Calculated properties

formula; symmetry; case; theory; D(E) averaged from about 0.2 eV below to about 0.2 eV above EF [states/eV per atom]
Ca₂AuCuP₂; #187; +1% (101̄0) biaxial strain, out-of-plane dimension fixed; v2-sregTM; 0.205